Calculated properties

r2SCAN+rVV10 with HSE06 band edges predicts that a tetragonal MnGa (001)/tetragonal Si3Ge (110) [diamond structure (100)] Schottky contact (remark: this method failed a lab check: a barrier's change between two metals on one substrate) has a Schottky barrier to the conduction band of 0.36 eV and a Schottky barrier to the valence band of 0.47 eV.
r2SCAN+rVV10 with HSE06 band edges predicts that Zn (0001) bonded to Ta3N5 (011) (pseudobrookite type) has a Schottky barrier to the conduction band of 0.05 eV.